First-principles data

Crystal, Space group, System, Functional, Remark, Result
Li8S3O, Pm-3m, -, PET-OMat-S+D3(BJ) (machine-learned potential), doubtful: the cell and its end members may not have kept one structure, energy of mixing from Li2O and Li2S in the Fm-3m structure 76.53 meV/atom
TiCrC2(11-20) slab, R-3m, film 7.3 angstroms in thickness, PBE, doubtful, density of states within about 0.2 eV of the Fermi level 0.576 states/eV per atom
SnSiO4(100) slab, P-42_1m, film 8.9 angstroms in thickness, PET-OMAD-S (machine-learned potential), -, surface energy 1.1 J/m2
GeSiO4, I-4, "Ga_Ge center, site fraction 1/5", PBEsol, -, net spin moment of the cell 1 μB; largest spin moment on one atom 0.105 μB
D019 NbCo3(0001) slab, -, film 8.3 angstroms in thickness, rSCAN, -, work function 5.1 eV
LiRh, P-6m2, "(11-20) surface, 7.9 Å film", PBEsol, doubtful, density of states within about 0.2 eV of the Fermi level 0.909 states/eV per atom
Hf4TiSnS12, P-1, -, rev-vdW-DF2, -, formation energy -1.4 eV/atom
In2GaAlAs4, R3m, "V_In[0] center (site 1 of 2), relative to the pure elements, supercell of 32 atoms", LDA, doubtful: it includes the strain energy of another functional's geometry, formation energy 3.2 eV
Cd4Hg4TeS3Se4, R3m, -, PET-OMAD-S (machine-learned potential), -, formation energy -0.4 eV/atom
In2SeS, Pm, -, r2SCAN+D3(BJ), -, mean spacing of the layers 8.362 Å
SnGeSi8, P1, -, PBEsol, -, volume 21 Å³/atom
VWSi4(010) slab, Cmmm, film 7.8 angstroms in thickness, r2SCAN+rVV10, doubtful: it includes the strain energy of another functional's geometry, surface energy 2.7 J/m2
indium (In), -, "(001) slab, thickness of about 14 Å, with substitution of the outermost In by Sn", PBE, -, mean distance to the nearest neighbour 3.334 Å; height between the outermost atoms 11.45 Å; distance from a replaced site to the nearest atom of the rest of the film 3.325 Å
yttrium niobate (YNbO4), P2/c, "Ti_Nb center, site fraction 1/4", PBEsol, -, lattice constant a 5.059 Å; lattice constant b 5.379 Å; lattice constant c 5.283 Å; mean distance from the doped site to its 4 nearest neighbours 1.880 Å; change in volume per atom -0.776 %
IrCu5Al4(010) slab, C2/m, film 8.0 angstroms in thickness, PBE, -, density of states within about 0.2 eV of the Fermi level 0.434 states/eV per atom
cubic palladium diselenide, -, "Bi_Se center, site fraction 1/16", r2SCAN, -, density of states within about 0.4 eV of the Fermi level 0.542 states/eV per atom